Simulation summary

As measured, ZnSe (F-43m) has an electron affinity of 4.09 eV (approximate value). With r2SCAN meta-GGA, we obtain for the wurtzite ZnSe(10-10) surface (10.4 Å film) a CBM depth below vacuum of 3.70 eV.
Calculations on the point defect Sc(Al) (site 2 of 4) in Al2GaN3 [Cm, monoclinic] (1 in 12) with r2SCAN meta-GGA yield a lattice parameter a of 11.53 Å, a unit-cell edge length b of 3.159 Å, a unit cell dimension c of 7.450 Å, an average of the 4 shortest interatomic distances from the doping site of 2.060 Å and a relative change in volume per atom of 1.936 %.